Calculated properties

Calculations on orthorhombic Mo3FeB3 (space group Cmcm) with DFT-r2SCAN yield a density of 8.64 g/cm³, a decomposition energy (negative if stable) of 29 meV/atom, an atomisation energy per atom of 6.18 eV atom⁻¹ and a DOS at the Fermi level of 0.41 per eV per atom.
With DFT-r2SCAN, we obtain for TbAl3(BO3)4 (space group R32) an electron polaron level depth (E_CBM − ε_pol) of 3.61 eV and an electron self-trapping energy of 1.19 eV.
Calculations on rhombohedral Pd3CuGa4 (space group R3) with DFT-r2SCAN yield a density of 9.49 g/cm³, a decomposition energy (negative if stable) of 6 meV/atom, an atomisation energy per atom of 3.96 eV atom⁻¹ and a DOS at the Fermi level of 0.17 per eV per atom.
With DFT-HSE06, we obtain for tetragonal AgCu2AsTe4 (space group I-42m) a calculated band gap of 0.22 eV.